First-principles data

Compound, Case, Method, Remark, Sb–Se distance to the 4 nearest Se neighbors [angstrom], Spring constant along the Sb–Se axis for each of the 4 nearest Se atoms [eV/Å²]
SeZn, "antimony-for-zinc substitution (SbZn), charge state +1", HSE06, "from a small supercell, whose images affect the defect strongly", 2.73, 4.3